rhombohedral Sc₄RhZnGa₂ (R-3m), neutral Zn monovacancy, 32-atom host supercell by PBEsol -> N(E) within ~0.4 eV of EF 0.615 states/eV per atom